DFT results

Within DFT-r2SCAN, Ta (space group P63/mmc) is found to have a density of states within about 0.4 eV of the Fermi energy of 0.696 states/eV per atom.